Calculated properties

DD-PBE0 on HSE06 geometries run on diamond cubic Si, interstitial ruthenium (Ru_i), charge state -1, S = 1/2, approximately D_2d symmetry finished: total net spin on ruthenium atoms = 0.52 electrons, total net spin on silicon atoms = 0.48 electrons